NiZrP2 in P4/nmm, (100) surface, 7.2 Å film; r2SCAN meta-GGA; electronic density of states near the Fermi level (within about 0.2 eV): 0.614 states/eV per atom
Y3Sn7 in Cmmm, (100) surface, 4.4 Å film; DFT-LDA (remark: doubtful); electronic density of states near the Fermi level (within about 0.2 eV): 0.382 states/eV per atom
Pt$_8$In$_2$P in Cmmm, Ga atom occupying an In lattice site, 1 in 6; r2SCAN meta-GGA; unit-cell parameter a: 5.596 angstrom; unit cell dimension b: 5.603 angstrom; unit-cell parameter c: 11.06 angstrom; average nearest-neighbor distance at the 12-coordinate dopant site: 2.800 angstrom; lattice volume change on a per-atom basis: -0.894 %
In2TeSe in P63mc, sheet, 1 layer; r2SCAN+D3(BJ); energy of cleavage: 0.2 J m-2
HfNb$_2$P in Cmcm, Ti atom occupying a Hf lattice site, 1 in 6; r2SCAN meta-GGA; substitution energy: 0.4 eV
Rb2K2HClBr2 in P2/m; PET-OMat-S (machine-learned potential); cell volume per atom: 36 A^3/atom
BaPt$_2$Ga$_2$ in I4/mmm, neutral Ba self-interstitial, 25-atom cell; r2SCAN meta-GGA; electronic density of states near the Fermi level (within about 0.4 eV): 0.417 states/eV per atom
(100)-oriented HfPtNiZn surface in I$\bar{4}$m2, 7.9 Å film; HSE06 hybrid DFT (remark: doubtful: it includes the strain energy of another functional's geometry); specific surface energy: 1.9 J m-2
MgSc$_3$Au$_2$ in P4/mmm; r2SCAN+SOC; formation energy: -0.6 eV/atom
(100)-oriented FrGaSSe surface in P$\bar{1}$, 11.1 Å film; HSE06 hybrid DFT; electron affinity: 2.4 eV
SrV3O8 in C2/m, (100) surface, 4.3 Å film; r2SCAN meta-GGA; electron affinity: 5.6 eV
ScVSb, (001) film, about 13 Å thick (on the ordered crystal's own axes), with Zr for the outermost Sc; AM05; calculated band-gap energy: 0.0 eV
Ba$_4$As$_2$ClI in P2/m, Br atom occupying a Cl lattice site, 1 in 4; HSE12s; calculated largest E$_g$ near the Fermi energy: 1.713 eV; calculated energy of the lowest unoccupied state relative to the highest occupied state: 1.713 eV
MgCd$_4$Se$_2$Te$_3$ in R3m; SCAN; directionally averaged hole effective mass (harmonic mean): 0.275 m_e
(11$\bar{2}$0)-oriented Hg$_3$ZnSe$_2$Te$_2$ surface in R3m, 11.0 Å film; HISS; calculated band-gap energy: 1.4 eV
CdSbO$_2$Cl in P2$_1$/m; HSE06 hybrid DFT; formation energy: -1.3 eV/atom
HfTiAsP in P-3m1, Pb substituting for As, 1 in 8; optB88-vdW; electronic density of states near the Fermi level (within about 0.4 eV): 0.409 states/eV per atom
ZrTa$_3$Al$_2$C$_2$ in P3m1, neutral vacancy on the Zr sublattice, 32-atom cell; r2SCAN meta-GGA; average outward breathing displacement of the defect's nearest neighbours: 0.052 angstrom; maximum host-atom displacement Δr$_{max}$: 0.064 angstrom
LaRhNiSnSb in P4/nmm; DFT (PBEsol); electronic density of states near the Fermi level (within about 0.4 eV): 0.582 states/eV per atom
(0001)-oriented Mg$_3$BN$_3$ surface in P6$_3$/m, 8.9 Å film; r2SCAN meta-GGA; electron affinity: 2.6 eV
BaTa2Se5S in Cm; optB88-vdW (remark: doubtful: it includes the strain energy of another functional's geometry); formation energy referenced to the C2/m phases of BaTa$_2$S$_6$ and BaTa$_2$Se$_6$: 1.740 meV/atom
(101)-oriented MgS surface in P4$_2$/mnm, 10.5 Å film; DFT (PBEsol); VBM depth below vacuum: 6.3 eV
BaAgBiS3 in P21/m; DFT (PBEsol); wavenumber of the lowest-lying optical phonon at the Brillouin zone centre (negative if imaginary): 37.50 1/cm
CaMg$_8$ in I4/mmm, Cd atom occupying a Mg lattice site (next to 1 Ca and 11 Mg), 1 in 24; optPBE-vdW; substitution energy: -0.3 eV
(101)-oriented Fe$_2$Ir$_3$Zn surface in P4/mmm, 7.8 Å film; DFT (PBEsol); electronic density of states near the Fermi level (within about 0.2 eV): 1.089 states/eV per atom; degree of spin polarisation around E$_F$: -7.46 %; largest single-site spin moment (m$_{max}$): 2.839 μB
MoNi$_5$ in Cmmm, Pt atom occupying a Ni lattice site (site 3 of 3), 1 in 30; DFT (PBEsol); substitution energy: -0.4 eV
Au$_2$SnBi in P$\bar{6}$m2; HSE06 hybrid DFT (remark: doubtful: it includes the strain energy of another functional's geometry); formation energy: -0.1 eV/atom
Ta$_3$W$_2$Mo in P3m1; HSE06 hybrid DFT; calculated band-gap energy: 0.0 eV
LaRu$_2$Ga$_2$ in I4/mmm, Au atom occupying a Ru lattice site, 1 in 10; r2SCAN meta-GGA; electronic density of states near the Fermi level (within about 0.4 eV): 0.567 states/eV per atom
ScPd5Ag2, (100) film, about 8 Å thick ({110} on the underlying tetragonal axes), with Au for the outermost Ag; DFT (PBEsol); workfunction: 4.8 eV
Li$_2$HPS$_4$ in P1; PET-OMAD-S (machine-learned potential); isotropic shear modulus μ (Hill approximation): 11.24 GPa; E$_{Hill}$: 28.83 GPa; highest Γ-point phonon frequency of the simulation cell: 2054 1/cm; Poisson's ratio (Voigt–Reuss–Hill average): 0.282; polycrystalline longitudinal sound velocity: 4.307 km/s; transverse sound velocity v$_t$ of the polycrystalline aggregate: 2.372 km/s
Hf2Ru6C in Fm-3m, neutral Ru vacancy, 36-atom cell, from the pure elements; r2SCAN meta-GGA; defect formation energy: 2.0 eV